Nb4 Ta1 W4 (I4/mmm) | DFT-r2SCAN | calculated bandgap energy: 0.00 eV